Calculated properties

r²SCAN predicts that B_Si at the (110) APB in SiC in F-43m (after sliding sideways from the ideal structure, charge -1) has a distance from B to its nearest atom (on the site nearest the fault plane) of 1.74 Å and a distance from B to its nearest atom (far from the fault) of 1.768 Å.